Simulation summary

- 2H-MoTe2 [P63/mmc], interstitial Ta: r²SCAN+rVV10 (remark: this charge state isn't settled) nearest-neighbour Ta–Mo distance, charge state +1 2.63 Å